Within r²SCAN, Mo2AlRh [No. 123] is found to have a density of states within about 0.2 eV of the Fermi level of 0.577 states/eV per atom, a mean Fermi velocity of 3.592 10⁵ m/s, a Drude plasma energy (mean over directions) of 5.024 eV, a Drude plasma energy (in the basal plane) of 5.393 eV, a Drude plasma energy (along c) of 4.189 eV and a resistivity times mean free path, ρλ (mean over directions) of 10.43 10⁻¹⁶ Ω m².
SrSnO3 [Cmcm] was studied in r²SCAN, where its calculated band gap equals 3.13 eV. In experiments on SrSnO3 (perovskite, Pnma), the optical gap is 4.06 eV.
Zr3Rh2NiGa3 [No. 189] was studied in r²SCAN, where its energy of formation equals -0.84 eV/atom.
Sr2AgO2Br [R-3m] was studied in M08-HX, where its calculated band gap equals 6.46 eV.
Ca2ScNbO6 [No. 225] was studied in HSE, where its density equals 4.091 g/cm³, its mean distance to the nearest neighbour equals 2.137 Å, its lattice constant a equals 7.989 Å and its mean distance from the Ca site to its 12 nearest neighbours equals 2.825 Å.
MgMoAu2 [No. 123] (lattice parameters set to MgMoIr2 values) was studied in GGA-PBEsol (remark: doubtful), where its Drude plasma energy (along c) equals 3.626 eV.
MgLa2Ag [No. 225] was studied in OFR2, where its volume equals 28.6 Å³/atom.
Within LDA, NiAs-type ScTe [P63/mmc] is found to have a volume of 23.7 Å³/atom.